First-principles data

OH-terminated amorphous SiO2 (4.1 OH nm⁻²), band of the Si-O stretch of OH bonded to Si (the higher in wavenumber of 2 such; one mode per cell) at the reacting site before the step O-H* + O-HfCl3* → (O)2HfCl2* + HCl (earlier: HfCl4 binds at O-H and loses Cl as HCl), 1.5 nm² surface cell; r2SCAN+rVV10 (remark: such values missed their lab check in r2SCAN+rVV10; one small patch, and a learned potential made the glass); vibrational frequency in the harmonic approximation: 1052 cm-1; harmonic wavenumber ν̃ of the deuterated analogue (D instead of H): 1019 cm-1